First-principles data

Task: estimate the PBEsol result for neutral interstitial carbon (Cᵢ) in Mn₃W₃C (Fd3̄m, no. 227) (28-atom simulation cell).
Answer: DOS near EF (about ±0.4 eV) 0.871 states/eV per atom, net spin magnetization integrated over the cell 0.000 μ_B and largest local magnetic moment (spin contribution) 0.002 μ_B